First-principles data

| Formula | Symmetry | System | Method | Result |
|---|---|---|---|---|
| InGa2Al2P3Sb2 | C2, no. 5 | - | TASK | calculated band gap 1.28 eV |
| ScAuAg(1 1 0) surface | P4/mmm, no. 123 | 9.9 Å film | HSE12s | work function Φ 4.09 eV |